Re (10-11) [P6_3/mmc]/Sc2O3 (110) [Ia-3] / r²SCAN+rVV10 with HSE06 band edges (remark: this method failed a lab check: a barrier's change between two metals on one substrate) / ΦBn: 1.67 eV / ΦBp: 4.02 eV
Tm (0001) [P6_3/mmc]/Pr2O3 (110) [Ia-3] / r²SCAN+rVV10 with HSE06 band edges (remark: this method failed a lab check: a barrier's change between two metals on one substrate; 4f levels left out) / ΦBn: 0.584 eV / ΦBp: 4.46 eV
X1 oxyorthosilicate-structured La2SiO5 (−101)–Ir (001) interface / r²SCAN+rVV10 with HSE06 band edges / ΦBn: 3.46 eV
Er3Si5/Si (110) Schottky junction / r²SCAN with HSE06 band edges (remark: 4f levels left out) / ΦBn: 0.658 eV / ΦBp: 0.461 eV